Simulation summary

Crystal  Symmetry  Case  Theory  Remark  Result
ordered In0.5Ga0.5Bi(110) surface  C2/m  film thickness 8.5 Å  hybrid DFT (HSE06)  doubtful  DOS within ~0.2 eV of EF 0.421 states/eV per atom
double perovskite TiLa2MgO6  -  substitutional Br impurity at the O site (site 3 of 3), substitution level 1/24  ωB97X  -  net spin magnetisation per cell 1 μB; maximum local spin moment 0.638 μB
Rb2KRhCl6 (rubidium potassium rhodium chloride)  P-3m1  substitutional S impurity at the Cl site, substitution level 1/18  hybrid DFT (HSE06)  -  cell parameter a 7.219 angstrom; lattice parameter c 7.647 angstrom; average distance from the dopant site to its nearest neighbor 2.230 angstrom; change in average atomic volume 0.638 %
Ti3AuC (titanium gold carbide)  Pm-3m  substitutional O impurity at the C site, substitution level 1/8  DFT (PBEsol)  doubtful  energy of substitution -3.84 eV
Hf3V2S10 (hafnium vanadium sulfide)  C2/m  2D sheet, number of layers: 2  rVV10  -  DOS within ~0.2 eV of EF 0.370 states/eV per atom; spin polarisation of the electronic states near the Fermi level 91.90 %; maximum local spin moment 0.972 μB
intermetallic MgPd2Ag6  C2/m  -  EAM (force field)  -  G_VRH 29.23 GPa; VRH Young's modulus 79.96 GPa; Poisson's ratio (Voigt–Reuss–Hill average) 0.368; aggregate compressional wave velocity VP 3.810 km/s; speed of sound (shear waves, polycrystal) 1.742 km/s; elastic Debye temperature θD 227.6 K
intermetallic PuBi(110) surface  Fm-3m  film thickness 11.1 Å  DFT (LDA)  not the ground state  WF 3.90 eV
anti-ReO3 Cu3N  -  substitutional Ti impurity at the Cu site, substitution level 1/24  DFT (r2SCAN)  doubtful  energy of substitution -0.46 eV